HSE06+D3(BJ) predicts that S on O's site near the interface of amorphous Al2O3 on monolayer MoS2 (1.0 Å into the amorphous Al2O3 from interface 1, at a site bonded to 3 Al) (remark: one site in one model) has a net spin moment of the cell at charge +2 of 0.00 Bohr magnetons, a distance from the S atom to its nearest bonded neighbour, S, charge state +2 of 2.02 Å and an IAO partial charge on S (charge state +2) of -0.21 e.

r²SCAN predicts that the O-site N dopant in a-InGaZnO4 (charge 0, with N bonded to Ga at 1.93 Å, Zn at 2.02 Å, In at 2.13 Å, Zn at 2.29 Å) (remark: a learned potential made the glass) has a q_Bader of that N of -1.19 e.

r²SCAN gives wz-Al0.75Sc0.25N with Zr and compensating vacancies on 12.5% and 4.17% of the cation lattice sites, respectively (σ = 0, Al28Sc12Zr6N48 SQS (one configuration), homogeneous P reversal, wurtzite → h-BN-like → inverted wurtzite) (remark: not checked against measurements) an energy barrier to polarisation reversal, ΔE_b of 84.4 meV per formula unit, an energy difference between the reversed and initial states at fixed dopant positions of 27.5 meV per formula unit and a c-axis spontaneous polarization, half the polarization change on switching of 91.9 μC/cm2.

r2SCAN ΔSCF on r2SCAN+rVV10 geometries gives a Ge atom (bonded to 4 C) of gaseous tetramethylgermane (GeMe4) (isolated, in vacuum) (remark: a 3p hole stands in for the 3d one) an E_B(Ge 3d5/2) (E_vac = 0, calibrated to one experimental line) of 35.38 eV, a Ge 3d5/2 CLS relative to Ge coordinated to 4 H in an isolated GeH4 molecule of -1.47 eV, an initial-state Ge 3d5/2 chemical shift referenced to Ge bonded to 4 H atoms in the free GeH4 molecule of -0.84 eV and a final-state relaxation contribution to the Ge 3d5/2 chemical shift from germanium bonded to 4 hydrogen atoms in the free GeH4 molecule of -0.63 eV.

harmonic transition-state theory on rev-vdW-DF2 predicts that the reaction Ru(CH3C(O)CHC(CH2)O)(acac)2* → Ru(acac)2* + CH3C(O)CHC(CH2)O* on Ru(0001) precovered with 15.7 Si per nm² (1.59 nm² cell, acac: acetylacetonate) (remark: this method missed its lab check on clean surfaces' barriers; the search may have missed a lower arrangement of the layer) has a log10 k_f(200 °C) in s⁻¹ of 8.5, a log10 k_f(300 °C) in s⁻¹ of 9.3, a log10 k_f(400 °C) in s⁻¹ of 9.8 and a log10 of the reverse rate constant in s⁻¹ at 300 °C, per site at unit coverages of -11.9.

r2SCAN+rVV10 predicts that a C atom (in C3H9HfNO; bonded to 3 H and N) of the adsorbed product of the step (O)2Hf(NEtMe)2* + H2O → (O)2Hf(NEtMe)(OH)* + HNEtMe (earlier: Hf(NEtMe)4 binds at O-H and loses NEtMe as HNEtMe, then the grafted group loses NEtMe as HNEtMe to another O-H) on amorphous SiO2 with 4.1 OH per nm² (coverage 0.69 per nm²) (remark: one small patch, and a learned potential made the glass; the surface is metastable, as it has a lower form; the product may have lower forms) has a shortest C–H bond of 1.09 Å, a largest bond length d(C–H) of 1.10 Å, a d_C-N of 1.46 Å and a height h above the top non-H atom of the adsorbate-free slab of -0.5 Å.

PBE0-D3(BJ)//ωB97X-D3(BJ) gives the gas-phase dissociative ionization e⁻ + Si(CF3)F2 → SiF2⁺ + CF3 + 2 e⁻ (remark: not checked against measurements) an E_th (thermochemical, 0 K) of 12.09 eV.

a mean-field microkinetic model on RPBE//rev-vdW-DF2 (worse than guessing on published processes) predicts that thermal ALD of RuAl on Al-terminated RuAl(100) using RuO4 and then Al(CH3)3 (doses: 10 Pa for 2 s then 100 Pa for 10 s, with 5 s purges) (remark: this model missed its lab check; saturation is unsure, as dense layers rebuild the surface; no growth of RuAl, with solid Al2O3 favoured; that may be false, as this functional puts deposition too far uphill) has a net areal density of Al atoms added per cycle at 100 °C of 0.00 atoms/nm², a net areal density of Ru atoms added per cycle at 100 °C of 0.00 atoms/nm², a net areal density of Al atoms added per cycle at 200 °C of 0.00 atoms/nm² and a net areal density of Ru atoms added per cycle at 200 °C of 0.00 atoms/nm².